First-principles data

Formula; Symmetry; Case; Method; Remark; Result
wurtzite GaN; P63mc; Al migration by the interstitial mechanism, path: the lowest for long-range travel within one plane, charge +3; GGA-PBEsol; not checked against measurements; "migration energy barrier 1.26 eV; migration volume (positive if pressure raises the barrier) 6.2 Å^3; dE_m/dε for in-plane biaxial strain, (001) plane (ε > 0 in tension) -60 meV/%; lowest (signed) strain coefficient of the migration energy among orientations, under uniaxial tension along [100] -39 meV/%; maximum strain derivative of the migration barrier over orientations, uniaxial stress along [100] (tensile strain positive) 18 meV/%"
clean W(110) vs. a-Si3N4 bearing 4.3 NH2/nm² and 4.3 NH/nm²; -; "initial uptake of tetraisopropoxohafnium after the inhibitor (dimethylamino)trimethylsilane (100 Pa; a full layer wherever it stays), precursor pressure at the surface 10 Pa"; transition-state theory on rev-vdW-DF2//r2SCAN+rVV10 (no better than guessing on published processes); "this method missed its lab check on sticking probabilities; first steps on ideal surfaces, not a film's selectivity; one patch of a glass that a learned potential made; the slab has a lower form; this approach missed its lab check on selectivity; uptake on W(110) may be too high"; "log10 of the uptake rate ratio of W(110) to Si3N4 at 150 °C -16.4; log10 of the uptake rate ratio of W(110) to Si3N4 at 250 °C -13.8; log10 of the uptake rate ratio of W(110) to Si3N4 at 350 °C -11.6"